{"compound": "oxygen interstitial in low-density a-InGaZnO4 with a density of 5.53 g cm⁻³", "system": "site whose relaxed q = 0 state is a peroxy group, bonds in Å: first O to Ga 1.91 and Zn 2.02, second O to Zn 1.90 and In 2.20", "method": "HSE06", "remark": "a learned potential made the glass; not checked against measurements, and a related check on crystals missed; the RPA puts such levels lower in energy; one site in one model", "charge-state transition level (−2/0) under the CBM [eV]": 1.22}
{"compound": "4H-SiC", "system": "nearest-neighbor Ge_Si–H_i pair, 4H polytype, charge +1, Cs symmetry, local vibrational mode: the 2nd highest of 2, a bend or wag of H across its bond to C", "method": "HSE06 at r2SCAN's lattice", "vibrational frequency in the harmonic approximation [cm^-1]": 986}
{"compound": "TiSi2", "space_group": "Fddd", "system": "C54 structure, axes b < a < c, in biaxial tension in (001), equal strains in the plane, free along its normal", "method": "r²SCAN", "perpendicular strain ε⊥ at an in-plane biaxial strain of 12% [%]": -3.1, "perpendicular strain ε⊥ at an in-plane biaxial strain of 14% [%]": -3.7, "perpendicular strain ε⊥ at an in-plane biaxial strain of 16% [%]": -4.2, "perpendicular strain ε⊥ at an in-plane biaxial strain of 18% [%]": -4.8, "perpendicular strain ε⊥ at an in-plane biaxial strain of 20% [%]": -5.5, "perpendicular strain ε⊥ at an in-plane biaxial strain of 22% [%]": -6.2}
{"compound": "amorphous phase of In-Ga-Zn-O with 1:2:1 cation stoichiometry", "system": "O atom (of a hydroxyl; neighbours Ga at 2.03 Å (which has 5 O), Ga at 2.05 Å (5 O), Zn at 2.22 Å (5 O); H at 0.981 Å; 0.98 Å from the defect) at interstitial H (charge +1; as a hydroxyl; nearest metals Ga at 2.4 Å, Ga at 2.4 Å, Zn at 2.4 Å, Ga at 2.7 Å and Zn at 2.9 Å)", "method": "LAK on r2SCAN geometries", "remark": "such values missed their lab check; a learned potential made the glass", "¹⁷O NMR quadrupolar coupling parameter C_Q [MHz]": -5.55, "EFG tensor asymmetry": 0.63}
{"compound": "amorphous Al2O3 with 7.2 OH/nm²", "system": "reaction [C8H17S]* + MoCl5 → Cl* + [C8H17S]MoCl4 at a full inhibitor layer of 1-octanethiol (bound by OctSH + OH* → C8H17S* + H2O; 4.5 per nm²), less one molecule per cell,, supercell area 1.11 nm², p_gas = 10 Pa", "method": "transition-state theory on HSE06-D3(BJ)//r2SCAN+rVV10", "remark": "not checked against measurements; from a constrained structure, not a true saddle; one patch of a glass that a learned potential made; the slab has a lower form; the true top may be higher; with estimated vibrations", "kB T² d ln k/dT for the reaction from the adsorbed state at 400 °C [eV]": 0.68, "common logarithm of the forward reaction rate coefficient (per second, from the adsorbed state) at 400 °C": 8.1, "log10 of the reactive sticking coefficient at 400 °C": -0.3}
{"compound": "Co", "space_group": "P6_3/mmc", "system": "randomly placed Si atoms on Co sites, c = 6.2/100 per lattice site, FM starting guess", "method": "GGA-PBEsol", "RMS atomic displacement from lattice sites [Å]": 0.03, "largest principal strain against the perfect crystal at equal volume (in any cell, uncertain by up to 2 points) [%]": 0.4}
{"compound": "α-cristobalite SiO2(101) with 4.9 Si-H per nm²", "system": "surface O atom (bonded to 2 Si; 0.4 Å below the surface's top heavy atom; one of 16 alike)", "method": "r2SCAN+rVV10", "interatomic distance between bonded O and Si atoms [Å]": 1.62}
{"compound": "reaction Ir(Me-amd)(CO)2(g) + 1/4 O2(g) → Ir(s) + CH3NC(CH3)NCH2(g) + 2 CO(g) + 1/2 H2O(g)", "system": "Me-amd: N,N'-dimethylacetamidinate", "method": "CCSD(T) with measured sublimation enthalpies", "enthalpy of reaction at 298 K [eV]": 0.73}